Calculated properties

r2SCAN meta-GGA gives the (001) surface of Zn2WO4 (C2/c) (6.5 Å film) a mean distance to the nearest neighbour of 1.870 Å, a distance between the film's outermost nuclei of 5.392 Å and a shortest distance between two atoms of 1.749 Å. GGA-PBEsol gives TaLaSrBaO₆ (Cm, monoclinic) a mean electronic relative permittivity of 4.631 and a long-wavelength refractive index (mean over directions) of 2.152. r2SCAN meta-GGA predicts that an Y atom occupying a Th lattice site (8-fold site) in Pb₃Th₅ (P6₃/mcm, hexagonal) (1 in 20) has a lattice constant a of 9.521 Å, a lattice constant c of 6.527 Å, a mean distance from the doped site to its 8 nearest neighbours of 3.307 Å and a change in volume per atom of -0.518 %. GGA-PBEsol gives a Br atom occupying a Te lattice site in CdAg₂SiS₃Te (Cm, monoclinic) (1 in 4) (remark: doubtful) a net spin moment of the cell of 0.164 μB and a largest spin moment on one atom of 0.026 μB. r2SCAN+SOC predicts that A15 AuTa₃ has a density of states within about 0.4 eV of the Fermi level of 1.015 states/eV per atom. HSE06 hybrid DFT gives a GaAgS₂(010) slab (Pna2₁, orthorhombic) (11.9 Å film) an electron affinity of 3.92 eV. rev-vdW-DF2 gives IrLi₂Br₅Cl (P1, triclinic) a density of states within about 0.4 eV of the Fermi level of 0.660 states/eV per atom and an energy of mixing from Li2IrCl6 and Li2IrBr6 in the R-3 structure of 0.774 meV/atom. r2SCAN meta-GGA predicts that a Mn atom occupying a Fe lattice site in tavorite-type FeSO₄F (C2/c, monoclinic) (1 in 4) (remark: not the ground state) has a substitution energy of -0.91 eV. r2SCAN+SOC predicts that an Ir₃Hf₂Mg(101) slab (P4/mmm, tetragonal) (15.0 Å film) has a density of states within about 0.2 eV of the Fermi level of 0.403 states/eV per atom. PET-OMat-S (machine-learned potential) predicts that CuNiCoTi (P4mm, tetragonal) has a lowest optical phonon at the zone centre (negative if imaginary) of 173.5 cm⁻¹. PET-OMAD-S (machine-learned potential) gives a Hg atom occupying an In lattice site (site 3 of 4) in AlGa₂In₄P₇ (R3m, rhombohedral) (1 in 12) a substitution energy of 1.13 eV. optB88-vdW predicts that Pt3Sn2 (Cmcm) has a density of states within about 0.4 eV of the Fermi level of 0.384 states/eV per atom.